First-principles data

diffusion of the interstitial H along the Σ5 (210)[001] symmetric tilt grain boundary in CsCl-type RuAl by PBEsol (remark: not checked against measurements) -> E_m along [001] 0.32 eV, E_m along [1-20] 0.76 eV, minimum migration barrier over directions, relative to the bulk value 0.13 eV, migration barrier in the easiest direction minus the bulk's, plus the segregation energy -0.33 eV
AlN, zirconium substituting for aluminum paired with a nitrogen self-interstitial, charge +1, spin 1/2, about C1 symmetry, nucleus: Al with 4 N at 1.86 to 1.91 Å, 2.42 Å from the atom with the most spin by r2SCAN on HSE06 geometries -> aluminum-27 nuclear quadrupole coupling eQV_zz/h 11.3 MHz, N↑ − N↓ in the atom's Voronoi cell 0.021 electrons